Within r²SCAN+rVV10, wolframite-type InVO₄ is found to have a net moment of 0.0 μB/atom. The (11-21) face of WCo₃ (P-6m2) was studied in r2SCAN, where its work function equals 4.1 eV. rosiaite-type SrSb₂O₆ was studied in HSE06, where its complexity factor of the electrons in HSE06 equals 1, its electron mass in HSE06, in the lightest direction equals 0.37 mₑ, its electron mass in HSE06, in the heaviest direction equals 0.56 mₑ, its assured complexity factor of the electrons in HSE06 equals 1, its assured density-of-states mass of the electrons in HSE06 equals 0.42 mₑ and its least vertical distance from the electrons' band to the next, near its edge, in HSE06, up to 5 eV equals 3.15 eV. Within r²SCAN+rVV10, the (041) surface of CsLaCdTe3 (Cmcm) is found to have a surface energy of 0.4 J/m2. Tm₂GeS (R-3m) was studied in r2SCAN, where its density equals 8.24 g/cm³, its energy above competing phases equals 39 meV/atom and its states at Fermi level equals 0.17 per eV per atom. NaSr₂IO₆ (P2₁/c) was studied in r²SCAN+rVV10, where its density equals 5.25 g/cm³, its energy above competing phases equals -59 meV/atom and its cohesive energy equals 4.42 eV/atom. Within r2SCAN, Ca2InTaO6 (P21/c) is found to have a calculated band gap of 4.6 eV. rock-salt LaAs (Fm-3m) was studied in r²SCAN+rVV10, where its elongation of the equilibrium shape equals 1, its flatness of the equilibrium shape equals 1, its share of the equilibrium shape on its main form of face equals 100 %, its mean surface energy of the equilibrium shape equals 0.775 J/m², its formation energy of a 5 nm particle equals -1.622 eV per atom and its sphericity of the equilibrium shape equals 0.81. Within r2SCAN, Ti₃PdO (Cmcm) is found to have a mean surface energy of the equilibrium shape of 1.93 J/m², a share of the equilibrium shape on its main form of face of 33.4 %, a flatness of the equilibrium shape of 1, an elongation of the equilibrium shape of 1.1, a sphericity of the equilibrium shape of 0.95 and a formation energy of a 5 nm particle of -1.195 eV per atom. A cobalt interstitial defect in BeZnSi₂P₄ (I-4) was studied in r²SCAN, against HSE06's band edges, where its defect's donor level, below the conduction-band bottom equals 1.05 eV, its defect's acceptor level, above the valence-band top equals 1.58 eV and its defect's deepest level, from the nearer band edge equals 0.92 eV. Within r2SCAN, CuBe31O32 (Fmm2) (remark: the magnetic order is undecided) is found to have a largest atomic moment of 0.67 μB, a magnetisation of 0.03 T and a lead of parallel spins over the best other order of 0.0 meV per magnetic atom. Within r2SCAN, Y₂Sc₄O₉ (P-3c1) is found to have a shear modulus of 77 GPa and a Young's modulus of 202 GPa. Within HSE06+D3, Ca2CdAs2 (Cmc21) is found to have an energy of formation of -1.1 eV/atom. ZrSnF6 (P2/c) was studied in HSE06, where its calculated band gap equals 5.0 eV. Within OFR2, L12 Ni₃Ga is found to have a largest atomic moment of 0.32 μB, a magnetisation of 0.23 T, a size of the spin polarisation at Fermi level of 61 % and a lead of parallel spins over the best other order of 15 meV per magnetic atom. As measured, Ni3Ga (Pm-3m) has a saturation moment per atom of 0.122 μB (doped with 1 at.% Fe; printed per Fe atom, magnetization). Interstitial H in Cr5N6 (P63/mcm) was studied in r2SCAN, where its binding energy of one added H atom equals -0.30 eV, its volume that one added H atom takes up equals 4.1 Å³ and its change of the cell's net moment with one H atom added equals 1 μB. The (-111) face of HgTeO₃ (P-1) (on: cation) was studied in r2SCAN, where its adsorption energy of NH3 on a metal or metalloid ion equals -0.46 eV. Within r²SCAN+rVV10, NaCl-type NdBi is found to have a mean energy of a set of vacancies of 2.93 eV. Within r²SCAN+rVV10, Ca₅BC₄Cl₃ (Cmcm) is found to have a volume of 19 Å³/atom. Within r²SCAN+U with 4 eV on Mn, GdMnO₃ (Pnma) (face: (1 0 0), u: Mn 4) is found to have an overpotential of oxygen evolution of 0.95 V, a free energy of the step from OH to O of 2.18 eV and a free energy of adsorbed OH of 0.53 eV. ZnIn₂GeP₄ (I-42m) was studied in r2SCAN, where its energy of formation equals -0.3 eV/atom. Within r2SCAN, PaFeAl (P-62m) is found to have a spin polarisation of the current, negative for the minority spin of 35 %, a lowest plasma frequency of any direction of 2.21 eV, a highest plasma frequency of any direction of 3.14 eV, a resistivity times mean free path of 19.1 10⁻¹⁶ Ω m², a resistivity times mean free path, along the best axis of 13.1 10⁻¹⁶ Ω m² and a resistivity times mean free path, along the worst axis of 24.8 10⁻¹⁶ Ω m². Within r2SCAN, the (114) face of AgAl₃As₂Te₂ (P-4m2) (remark: on (114), C next to Al, H to Al and As) is found to have a barrier to splitting gaseous CH4 in r2SCAN of 1.379 eV, a barrier to splitting adsorbed CH4 in r2SCAN of 1.49 eV and a transition-state energy for splitting CH4 in r2SCAN of 1.38 eV. Within r²SCAN+U, at the excited state's structure, larnite (Ca₂SiO₄) is found to have a depth of Eu²⁺'s 5d level below the conduction band of 1.11 eV.